NbZr2Ge6 (space group #21)
functional: PET-OMat-S (machine-learned potential)
softest optical mode frequency at q = 0 (negative if unstable): 83.58 cm^-1

RuCoNiSi6 (space group P3m1)
functional: MACE-MPA-0 (machine-learned potential)
softest optical mode frequency at q = 0 (negative if unstable): 71.97 cm^-1